r2SCAN ΔSCF gives a nearest-neighbor V_O–Ca_Al pair in sapphire (Al2O3) (charge -1, atom: Ca with 5 O at 2.10 to 2.43 Å, part of the defect) (remark: such values missed their lab check, which had only other elements) a Ca 2p XPS chemical shift vs. Ca on the Al site (q = -1) of -0.03 eV, an initial-state term of ΔEB(Ca 2p) (reference: Ca on the Al site, defect charge -1) of 0.47 eV and a final-state screening term in ΔEB(Ca 2p) relative to Ca_Al(q = -1) of -0.50 eV. r2SCAN ΔSCF predicts that a nearest-neighbor Hf_Al–Ca_Al pair in aluminum nitride (AlN) (charge 0, atom: Ca with 4 N at 2.19 to 2.23 Å, part of the defect) (remark: such values missed their lab check, which had only other elements) has a Ca 2p XPS chemical shift vs. Ca on the Al site (q = -1) of 0.64 eV, an initial-state term of ΔEB(Ca 2p) (reference: Ca on the Al site, defect charge -1) of 0.66 eV and a final-state screening term in ΔEB(Ca 2p) relative to Ca_Al(q = -1) of -0.02 eV.